First-principles data

According to AM05, In2GaBSb2As2 (space group Pmm2) (on the lattice of In2GaBSb2P2) has an electronic density of states near the Fermi level (within about 0.2 eV) of 0.106 states/eV per atom.
At the revTPSS level, WRuCu2 (space group I-4m2) shows an electronic density of states near the Fermi level (within about 0.2 eV) of 0.464 states/eV per atom and a Fermi velocity averaged over the Fermi surface of 3.154 10⁵ m/s.
According to r2SCAN+SOC, V6Pd2CuAu (space group Amm2, no. 38) has an electronic density of states near the Fermi level (within about 0.2 eV) of 0.801 states/eV per atom.
According to HSE, Si5C2Ge3 (space group R3m, no. 160) (at 8 GPa) has an electronic density of states near the Fermi level (within about 0.2 eV) of 0.107 states/eV per atom.